Within DFT (r2SCAN), CuPd<sub>3</sub>Fe<sub>2</sub> in P4/mmm is found to have a volume per atom of 13.6 A^3/atom.